DFT results

## AlSBr (space group P21/m)
r2SCAN+D3(BJ) results
formation energy from the elements: -1.37 eV/atom

## Tl2NaLaF6 (space group I4/m)
PET-MAD-S 1.6 (machine-learned potential) results
formation energy from the elements: -3.07 eV/atom